According to Kwant, on bands from HSE06 with spin-orbit coupling, beta-gallium monotelluride (donors: 10, acceptors: 10, bias: 0.8) (remark: for an indirect gap, without phonons) has a tunneling current density at 0.8 V reverse bias of 5.7 log₁₀ of A/cm².